Formula, Symmetry, System, Method, Theoretical gap between the highest occupied and lowest unoccupied levels [eV]
SnGe7Si4, "Pm, #6", "neutral germanium vacancy (site 4 of 7), periodic cell with 24 atoms", DFT (r2SCAN), 0.000
InN, F-43m, "Zr substituting for In, 3.7% Zr", DFT-PBEsol, 0.000